Calculated properties

Formula; Symmetry; System; Theory; Remark; Result
LaLuO3; Pnma; uniaxially strained by -2% along [100]; DFT-PBEsol; -; "lowest ω_opt(Γ) (< 0 if imaginary) 71.02 cm⁻¹; relative permittivity εr (electronic contribution, averaged over directions) 4.788; directionally averaged long-wavelength refractive index 2.188"
Mg3SnSe4; P4/mmm; -; PET-OMat-S (machine-learned potential); without LO-TO splitting; highest optical phonon frequency at Γ 248 cm⁻¹
Co2AgSi2; P4/mbm; -; DFT (LDA); doubtful: it includes the strain energy of another functional's geometry; formation energy -0.42 eV atom⁻¹
TeCl3; Cm; -; HISS+SOC; -; theoretical band gap 3.84 eV